Calculated properties

Task: estimate the r2SCAN result for interstitial P in ZrO2 in Pca21 (remark: the guest may have taken a host atom's site; this charge state isn't settled).
Answer: distance from the P atom to its nearest neighbour, Zr (charge -3) 2.38 Å